Computed values

When Rh(C2H4) on the (111) surface of rhodium is calculated with rev-vdW-DF2, the shortest bond between an Rh atom of the adsorbate and an Rh atom of the surface is 2.45 Å, the longest Rh–C bond in the adsorbed species is 2.15 Å, the intra-adsorbate C–H bond length is 1.09 Å and the C-C bond length of the adsorbed species is 1.41 Å.